DFT results

Calculations on AlBNP [Pmm2] (+2.4% uniaxial strain along [001]) with HISS yield a computed band gap of 0.0 eV.